crystal; space group; system; theory; electronic permittivity, as AMSET was given it
Sn3S4; C2/m; -; perturbation theory (r2SCAN); 13.1
La3Cu3Bi4; I-43d; -; perturbation theory (r2SCAN); 25.4
Ba2ZnN2; I4/mmm; -; perturbation theory (r2SCAN); 6.4
SnSe5; C2/m; -; perturbation theory (r2SCAN); 14.9
Ga4GeSb2Se; I-4; temperature: 600, bands: hse06, carriers: electrons, doping: 19; perturbation theory (r2SCAN); 14.3
PbCu2O2; C2/c; temperature: 900, bands: hse06, carriers: holes, doping: 19; perturbation theory (r2SCAN); 8.0
Cu2CdGeTe2S2; C2; -; perturbation theory (r2SCAN); 11.1
Ag2MgSiSe3S; Cm; -; perturbation theory (r2SCAN); 6.0
CuIn5Se4S4; C2; temperature: 600, bands: hse06, carriers: electrons, doping: 19; perturbation theory (r2SCAN); 7.1
Sn2SiTe6; C2/c; -; perturbation theory (r2SCAN); 11.0
BaP8; P-1; -; perturbation theory (r2SCAN); 9.9
Bi4Te3S3; R3m; temperature: 600, bands: hse06, carriers: holes, doping: 19; perturbation theory (r2SCAN); 16.7